r2SCAN meta-GGA run on alpha-Si3Ta5 (101) surface (space group #140) finished: work function = 4.14 eV
a learned potential, on slabs that it relaxed and DFT didn't run on tetragonal CaPd6Sn (space group #123) finished: mean surface energy of the equilibrium shape, from slabs that a learned potential relaxed and DFT didn't = 1.58 J/m², share of the equilibrium shape on its main form of face, from slabs that a learned potential relaxed and DFT didn't = 57 %, flatness of the equilibrium shape, from slabs that a learned potential relaxed and DFT didn't = 1.02, elongation of the equilibrium shape, from slabs that a learned potential relaxed and DFT didn't = 1, sphericity of the equilibrium shape, from slabs that a learned potential relaxed and DFT didn't = 0.94